DFT results

CdMgS2 (space group Cm) was studied in HSE06, where its cell length a equals 13.26 Å, its cell parameter along the b axis equals 8.189 Å, its unit cell dimension c equals 9.706 Å, its crystal density equals 3.465 g cm⁻³, its mean NN distance equals 2.479 Å and its angle between the a and c axes of the conventional cell equals 133.0 deg.

Within rev-vdW-DF2, GeSb2Te4 (GST124) (space group Pbam) is found to have a ΔHf of 0.0 eV/atom. Experimentally, GeSb2Te4 (phase not stated) has a formation enthalpy of -92 kJ/mol.

Within r2SCAN, a neutral Cs vacancy (VCs) (6-fold site) in Cs3F7Ge (space group P4/mbm) (44-atom supercell, referenced to the pure elements) is found to have a formation energy of 6.4 eV.

Within HSE06, a nanosheet of Se8TaZr3 is found to have a workfunction of 5.0 eV.

SrCaAuO2Cl (space group P2/m) was studied in SevenNet-l3i5 (machine-learned potential), where its ΔHf equals -2.1 eV/atom.

A substitutional Sb impurity at the Ge site (SbGe) in GeY (space group Pnma) (on 1 of 16 sublattice sites) was studied in LDA (remark: doubtful: it includes the strain energy of another functional's geometry), where its substitutional energy equals 0.2 eV.

A (010)-oriented surface of Cu2S3Si (space group Imm2) (10.8 Å slab) was studied in HISS (remark: doubtful: it includes the strain energy of another functional's geometry), where its surface energy per unit area equals 0.3 J m⁻².

A (11-20)-oriented surface of AlBaZn2 (space group R-3m) (6.6 Å slab) was studied in HSE12s, where its N(E) within ~0.2 eV of EF equals 0.420 states/eV per atom.

Within HSE06, a neutral Zr vacancy (site 1 of 4) in Hf3Zr4CN6 (space group P1) (28-atom cell, from the pure elements) (remark: doubtful: it includes the strain energy of another functional's geometry) is found to have a formation energy of 3.3 eV.

Within PBEsol, the (110) surface of LaOH (space group F-43m) (11.9 Å film) is found to have a VBM depth below vacuum of 4.3 eV.

Within SevenNet-0 (machine-learned potential), AlCo8Ga4Mn3 (space group Pm-3m) is found to have a polycrystalline shear modulus in the Voigt-Reuss-Hill approximation of 60.55 GPa, a Hill-averaged Young's modulus of 164.1 GPa, a maximum phonon frequency at Γ (simulation cell) of 308.0 cm⁻¹, a mixing enthalpy with respect to Fm-3m Co2MnGa and Fm-3m Co2AlGa of 13.50 meV atom⁻¹, a Poisson's ratio νH in the Hill approximation of 0.355 and a polycrystalline P-wave velocity of 5.698 km/s.

A (11-20)-oriented surface of AsIn4P3 (space group P3m1) (8.4 Å slab) was studied in HISS, where its VBM depth below vacuum equals 6.0 eV.

A neutral Zr vacancy (VZr) in Ni4Sb4TiZr2 (space group I-42m) (periodic cell with 33 atoms) was studied in PBEsol, where its calculated maximum bandgap in the neighbourhood of the Fermi energy equals 0.209 eV and its calculated energy separation between the highest filled and lowest empty states equals 0.000 eV.

BaFeTeO6 (space group P312) was studied in MACE-MPA-0 (machine-learned potential), where its volume per atom equals 16 Å^3/atom.

Within HSE06, a thin (10-10)-oriented layer of CoGeTi (roughly 10 angstroms thick, using the ordered phase's crystallographic axes, outermost cobalt atoms replaced by molybdenum) is found to have a workfunction of 4.1 eV.

A (110)-oriented surface of Ag2W5 (space group C2/m) (8.7 Å slab) was studied in HSE12s, where its calculated Eg equals 0.0 eV.

Within r2SCAN, a substitutional Cd impurity at the Al site (CdAl) (5-fold site) in andalusite (Al2O5Si) (on 1 of 8 sublattice sites) is found to have a calculated maximum bandgap in the neighbourhood of the Fermi energy of 4.476 eV and a calculated energy separation between the highest filled and lowest empty states of 0.356 eV. Experimentally, undoped Al2O5Si (andalusite, Pnnm) has a band gap of 9.2 eV (300 K, normal-incidence specular reflectance).

Within PET-OMAD-S (machine-learned potential), Hf5P2Zn2Zr (space group Cm) is found to have an aggregate shear-wave velocity VS of 2.223 km/s and a θD from elastic constants of 278.4 K.

Within r2SCAN, a (11-20)-oriented surface of Na2O6TeZr (space group R-3) (5.5 Å slab) is found to have a surface energy per unit area of 1.2 J m⁻².

Within PBEsol, a (110)-oriented surface of O4WZr (space group I41/amd) (5.2 Å slab) is found to have a N(E) within ~0.2 eV of EF of 0.252 states/eV per atom.

Within PET-OMat-S (machine-learned potential), a substitutional Mg impurity at the In site (MgIn) in InTi3 (space group Pm-3n) (on 1 of 8 sublattice sites) is found to have a substitutional energy of 1.4 eV.

Within PBEsol, the (001) surface of Sc6Ag5Sn (space group Immm) (7.2 Å film) is found to have a N(E) within ~0.2 eV of EF of 1.128 states/eV per atom.

LaMgSi2 (space group I41/amd) was studied in PBEsol, where its cell length a equals 4.275 Å and its unit cell dimension c equals 36.76 Å.

Within r2SCAN, a substitutional P impurity at the C site (P_C) in CMoV (space group Pca21) (on 1 of 8 sublattice sites) is found to have a substitutional energy of 1.5 eV.

Within PBEsol, a (110)-oriented surface of AgCuInY (space group F-43m) (9.5 Å slab) is found to have a surface energy per unit area of 1.3 J m⁻².

ScGa2N3 (space group Cmc21) was studied in LDA (remark: doubtful: it includes the strain energy of another functional's geometry), where its ΔHf equals -1.2 eV/atom.

The (100) surface of Ba2Sr2P2O (space group I4/mmm) (12.1 Å film) was studied in r2SCAN, where its EA equals 2.1 eV.

A (110)-oriented surface of CsPSSe2 (space group Immm) (22.7 Å slab) was studied in LDA, where its EA equals 3.5 eV.

Within PBEsol+DMFT, Ti3VC2P2 (space group P3m1) is found to have a max. long-lived d moment (PM state) of 0.196 μB and a largest unscreened (instantaneous) d-shell local moment of 1.787 μB.

Ti substituting for Zr (site 1 of 2) in Zr3Ir2NiZnAl2 (space group Cm) (1 in 9) was studied in LDA (remark: doubtful: it includes the strain energy of another functional's geometry), where its substitutional energy equals 0.4 eV.

Within PBEsol+DMFT, a (110)-oriented surface of AgHf3Mn2 (space group P4/mmm) (8.8 Å slab) is found to have a max. long-lived d moment (PM state) of 1.289 μB, a largest unscreened (instantaneous) d-shell local moment of 2.299 μB and a quasiparticle mass enhancement of 1.735.

Within r2SCAN, a neutral Ca vacancy (VCa) in Ca2CuP3Pt7 (space group I-4m2) (periodic cell with 26 atoms) is found to have a N(E) within ~0.4 eV of EF of 0.454 states/eV per atom.